{"compound": "Li1 Na1 Nb2 Se4", "space_group": "P3̄m1, No. 164", "method": "GGA-PBEsol", "lowest ω_opt(Γ) (< 0 if imaginary) [cm^-1]": 44.01, "mean high-frequency relative permittivity": 12.64, "polarization-averaged long-wavelength refractive index": 3.555}
{"compound": "Nb3TaRu4", "space_group": "P4/mmm", "method": "GGA-PBEsol", "lowest ω_opt(Γ) (< 0 if imaginary) [cm^-1]": 52.76}
{"compound": "Ba1 Ga2 Ir1", "space_group": "Cmcm, No. 63", "method": "SevenNet-0 (machine-learned potential)", "remark": "doubtful: it relaxed to a cell whose proportions differ from the given one's by over 8%", "lowest ω_opt(Γ) (< 0 if imaginary) [cm^-1]": 39.38}
{"compound": "Cr1 Cu4 Se1 Te3", "space_group": "Cm, No. 8", "method": "MACE-MPA-0 (machine-learned potential)", "lowest ω_opt(Γ) (< 0 if imaginary) [cm^-1]": 55.60}
{"compound": "C₁₈H₁₆S₂", "space_group": "P2₁/c, No. 14", "system": "under an applied pressure of 3 GPa", "method": "r2SCAN+D3(BJ)", "lowest ω_opt(Γ) (< 0 if imaginary) [cm^-1]": 52.17}
{"compound": "C4 F6 I2 Te1", "space_group": "C2/c, No. 15", "method": "SevenNet-0+D3(BJ) (machine-learned potential)", "lowest ω_opt(Γ) (< 0 if imaginary) [cm^-1]": 15.92}
{"compound": "C₃₄H₄₂N₆NiS₄", "space_group": "P1̄, No. 2", "system": "under an applied pressure of 1 GPa", "method": "rVV10", "remark": "doubtful: the cell isn't fully relaxed", "lowest ω_opt(Γ) (< 0 if imaginary) [cm^-1]": 37.29}
{"compound": "HfRh6Sn", "space_group": "P4/mmm", "method": "PET-OMat-S (machine-learned potential)", "lowest ω_opt(Γ) (< 0 if imaginary) [cm^-1]": 100.7}
{"compound": "Al1 Fe2 V1", "space_group": "P4/mmm, No. 123", "method": "GGA-PBEsol", "lowest ω_opt(Γ) (< 0 if imaginary) [cm^-1]": 185.3}
{"compound": "Ni1 Ta5", "space_group": "P4/mmm, No. 123", "method": "GGA-PBEsol", "lowest ω_opt(Γ) (< 0 if imaginary) [cm^-1]": 62.12}
{"compound": "Ag1 H6 Ir1 Li2", "space_group": "P3̄m1, No. 164", "method": "GGA-PBEsol", "lowest ω_opt(Γ) (< 0 if imaginary) [cm^-1]": -197.2, "mean high-frequency relative permittivity": 4.228, "polarization-averaged long-wavelength refractive index": 2.056, "linear birefringence (e-ray index minus o-ray index)": 0.242}
{"compound": "Co2 Ni1 Sn1", "space_group": "P4/mmm, No. 123", "method": "GAM", "lowest ω_opt(Γ) (< 0 if imaginary) [cm^-1]": 141.8}
{"compound": "C1 Hf4 N1", "space_group": "I4₁md, No. 109", "method": "GGA-PBEsol", "lowest ω_opt(Γ) (< 0 if imaginary) [cm^-1]": 43.49}
{"compound": "Ir2 Mg1 Ni1 Zn2 Zr3", "space_group": "Amm2, No. 38", "method": "SevenNet-0 (machine-learned potential)", "remark": "doubtful: it relaxed to a cell whose proportions differ from the given one's by over 8%", "lowest ω_opt(Γ) (< 0 if imaginary) [cm^-1]": 67.38}
{"compound": "TiCo4Ir", "space_group": "F-43m", "method": "MACE-MPA-0 (machine-learned potential)", "lowest ω_opt(Γ) (< 0 if imaginary) [cm^-1]": 81.62}
{"compound": "Ag3 As2 O8 Sc1", "space_group": "C2/m, No. 12", "method": "MACE-MPA-0 (machine-learned potential)", "lowest ω_opt(Γ) (< 0 if imaginary) [cm^-1]": -42.49}
{"compound": "B4 Fe2 Ti1", "space_group": "Immm, No. 71", "method": "MACE-MPA-0 (machine-learned potential)", "lowest ω_opt(Γ) (< 0 if imaginary) [cm^-1]": 195.5}
{"compound": "Fe3 Si2", "space_group": "R3̄m, No. 166", "method": "MACE-MPA-0 (machine-learned potential)", "lowest ω_opt(Γ) (< 0 if imaginary) [cm^-1]": 96.47}
{"compound": "Ba4 O5 Pb1", "space_group": "I4/m, No. 87", "method": "GGA-PBEsol", "lowest ω_opt(Γ) (< 0 if imaginary) [cm^-1]": -218.5, "mean high-frequency relative permittivity": 5.289, "polarization-averaged long-wavelength refractive index": 2.300, "linear birefringence (e-ray index minus o-ray index)": 0.148}
{"compound": "TiMo2", "space_group": "P63/mmc", "method": "HSE", "lowest ω_opt(Γ) (< 0 if imaginary) [cm^-1]": 101.9}
{"compound": "Br1 I1 Na2 O8", "space_group": "I4̄m2, No. 119", "method": "GGA-PBEsol", "lowest ω_opt(Γ) (< 0 if imaginary) [cm^-1]": -98.49, "mean high-frequency relative permittivity": 2.619, "polarization-averaged long-wavelength refractive index": 1.618}
{"compound": "Cd1 Cu2 O3", "space_group": "Cmmm, No. 65", "method": "GGA-PBEsol", "lowest ω_opt(Γ) (< 0 if imaginary) [cm^-1]": -150.6}
{"compound": "Li7 N24 Nb12", "space_group": "P1̄, No. 2", "method": "r²SCAN", "lowest ω_opt(Γ) (< 0 if imaginary) [cm^-1]": 36.93}
{"compound": "Ga1 Hf1 Ni1 Pd1", "space_group": "F4̄3m, No. 216", "method": "MACE-MPA-0 (machine-learned potential)", "lowest ω_opt(Γ) (< 0 if imaginary) [cm^-1]": 97.31}